Computed values

We ran DFT (PBEsol) on Mg5InY8Ga2 (I4mm) (far pair) and found that its density of states within about 0.4 eV of the Fermi energy is 0.824 states/eV per atom and its binding energy E_b of the defect pair (negative for attraction) is 0.033 eV.